Task: estimate the rev-vdW-DF2 on r2SCAN+rVV10 geometries result for Bi (single atom) / free-standing pristine 1L 1H-MoTe2 (remark: the same calculation in r2SCAN+rVV10 missed its lab check).
Answer: binding energy at the most stable site, relative to the free atom (positive = bound) 0.46 eV and ETS − E_free atom for penetration through the sheet 1.39 eV

Q: What does rev-vdW-DF2 on r2SCAN+rVV10 geometries give for individual Sn atom on a substrate-free, vacancy-free h-BN single layer (remark: the same calculation in r2SCAN+rVV10 missed its lab check)?
A: The binding energy at the most stable site, relative to the free atom (positive = bound) is 0.52 eV and the ETS − E_free atom for penetration through the sheet is 7.88 eV.

Task: estimate the RPBE on rescaled r2SCAN geometries result for the Ta-H pair (Ta on Cu's site and interstitial H) in Cu (No. 225) (cell with 108 lattice sites, defect–defect distance 1.98 Å, 4 bridging host atoms, H 5-fold coordinated to Cu) (remark: not checked against measurements).
Answer: binding energy (positive for attraction) 0.099 eV

Task: estimate the RPBE on r2SCAN+rVV10 geometries result for single Mo atom on S-deficient freestanding monolayer 1H-MoS2, two neighbouring S atoms removed from the top surface (remark: the same calculation in r2SCAN+rVV10 missed its lab check).
Answer: binding energy at the most stable site, relative to the free atom (positive = bound) 3.72 eV, ETS − E_free atom for penetration through the sheet -0.73 eV, energy at the most stable site relative to an adatom on the pristine sheet -2.90 eV and ETS for penetration vs. adatom on the pristine sheet 0.10 eV

Q: What does HSE06+rVV10 on r2SCAN+rVV10 geometries give for Mn adatom on a free-standing 1H-WSe2 monolayer with two neighbouring V_Se2 column vacancies, top and bottom Se missing in each (remark: the same calculation in r2SCAN+rVV10 missed its lab check)?
A: The binding energy at the most stable site, relative to the free atom (positive = bound) is 3.08 eV, the ETS − E_free atom for penetration through the sheet is -1.29 eV, the energy at the most stable site relative to an adatom on the pristine sheet is -2.81 eV and the ETS for penetration vs. adatom on the pristine sheet is -1.02 eV.

Q: What does rev-vdW-DF2 on r2SCAN+rVV10 geometries give for lone rhenium adatom on suspended monolayer 1H-MoS2 with one oxygen dopant replacing an S atom of the upper face (remark: the same calculation in r2SCAN+rVV10 missed its lab check; a second code binds it more weakly)?
A: The binding energy at the most stable site, relative to the free atom (positive = bound) is 3.58 eV and the ETS − E_free atom for penetration through the sheet is -0.50 eV.

Q: What does PBEsol on rescaled r2SCAN geometries give for the F-N pair (F off-centre on a vacant Al site and interstitial N) in Al (Fm-3m) (108-site supercell, 2.74 Å apart, sharing 1 host neighbour, F beside 3 Al, N beside 4 Al) (remark: not checked against measurements; takes r2SCAN's k-mesh correction, which is too large for this functional; may include binding to the vacancy beside F; the interaction reaches far, so further shells and periodic images may matter)?
A: The binding energy (positive for attraction) is 0.313 eV.

Task: estimate the rev-vdW-DF2 on r2SCAN+rVV10 geometries result for Au adatom on a free-standing 1T-TiS2 monolayer with a nearest-neighbour S divacancy across the layer, one vacancy in the top and one in the bottom face (remark: the same calculation in r2SCAN+rVV10 missed its lab check; the empty opening is metastable).
Answer: binding energy at the most stable site, relative to the free atom (positive = bound) 3.36 eV, ETS − E_free atom for penetration through the sheet -2.08 eV, energy at the most stable site relative to an adatom on the pristine sheet -1.69 eV and ETS for penetration vs. adatom on the pristine sheet -0.40 eV

Q: What does r2SCAN+rVV10 give for Sr (single atom) / free-standing pristine 1L 1H-WS2 (remark: this method missed its lab check)?
A: The binding energy at the most stable site, relative to the free atom (positive = bound) is 1.25 eV, the ETS − E_free atom for penetration through the sheet is 6.99 eV, the most favourable site energy per Sr atom relative to bulk Sr is 0.72 eV and the ΔETS for passing through the sheet (ref. bulk Sr) is 8.97 eV.

Q: What does RPBE on r2SCAN+rVV10 geometries give for Ag adatom on a free-standing 1T-SnS2 monolayer containing a single top-layer S vacancy (remark: the same calculation in r2SCAN+rVV10 missed its lab check)?
A: The binding energy at the most stable site, relative to the free atom (positive = bound) is 1.26 eV, the ETS − E_free atom for penetration through the sheet is 0.21 eV, the energy at the most stable site relative to an adatom on the pristine sheet is -0.35 eV and the ETS for penetration vs. adatom on the pristine sheet is 1.12 eV.

Q: What does r2SCAN+rVV10 on rev-vdW-DF2 geometries give for one Sc atom on free-standing pristine monolayer 1H-TaS2 (remark: this method missed its lab check; noisy, as this method makes the sheet falsely magnetic)?
A: The binding energy at the most stable site, relative to the free atom (positive = bound) is 6.27 eV and the ETS − E_free atom for penetration through the sheet is -1.73 eV.

Q: What does rev-vdW-DF2 on r2SCAN+rVV10 geometries give for one Ti atom on free-standing monolayer 1H-WS2 with a vacancy of one W and all its six S neighbours (remark: the same calculation in r2SCAN+rVV10 missed its lab check; includes a lasting relaxation of the sheet; the empty opening is metastable)?
A: The binding energy at the most stable site, relative to the free atom (positive = bound) is 7.79 eV, the ETS − E_free atom for penetration through the sheet is -7.65 eV, the energy at the most stable site relative to an adatom on the pristine sheet is -5.62 eV and the ETS for penetration vs. adatom on the pristine sheet is -5.49 eV.

Q: What does RPBE on r2SCAN+rVV10 geometries give for single Nb atom on suspended graphene with one C vacancy and N substituted at all 3 rim sites (remark: the same calculation in r2SCAN+rVV10 missed its lab check)?
A: The binding energy at the most stable site, relative to the free atom (positive = bound) is 5.58 eV and the energy at the most stable site relative to an adatom on the pristine sheet is -4.85 eV.

Task: estimate the rev-vdW-DF2 on r2SCAN+rVV10 geometries result for one Al atom on free-standing single-layer h-BN with a one-ring hole of six atoms, mono-H-terminated at its 6 rim atoms (remark: the same calculation in r2SCAN+rVV10 missed its lab check).
Answer: binding energy at the most stable site, relative to the free atom (positive = bound) 0.65 eV, ETS − E_free atom for penetration through the sheet 0.40 eV, energy at the most stable site relative to an adatom on the pristine sheet -0.33 eV and ETS for penetration vs. adatom on the pristine sheet 0.72 eV

Task: estimate the rev-vdW-DF2 on r2SCAN+rVV10 geometries result for single Co atom on freestanding GaS monolayer with one S vacancy in the top S layer (remark: the same calculation in r2SCAN+rVV10 missed its lab check).
Answer: binding energy at the most stable site, relative to the free atom (positive = bound) 5.15 eV, ETS − E_free atom for penetration through the sheet -2.16 eV, energy at the most stable site relative to an adatom on the pristine sheet -2.89 eV and ETS for penetration vs. adatom on the pristine sheet 0.10 eV

Q: What does HSE06+rVV10 on r2SCAN+rVV10 geometries give for one W atom on free-standing monolayer 1H-MoS2 with Nb in place of one Mo (remark: the same calculation in r2SCAN+rVV10 missed its lab check; a lower state that displaces an atom of the sheet isn't counted)?
A: The binding energy at the most stable site, relative to the free atom (positive = bound) is 4.27 eV and the energy at the most stable site relative to an adatom on the pristine sheet is -2.43 eV.